First-principles data

Crystal, Theory, Shortest Cl–Sc bond length between adsorbate and surface [Å], Shortest Si–Sc bond length between adsorbate and surface [Å], Shortest I–Sc bond length between adsorbate and surface [Å], Maximum Cl–Si bond distance in the adsorbate [Å], Intramolecular Si–I bond length of the adsorbed species [Å]
SiCl2I adsorbate on a Sc/Si-terminated ScSi(010) slab (bulk axes c < a < b), rev-vdW-DF2, 2.59, 2.74, 3.06, 2.28, 2.83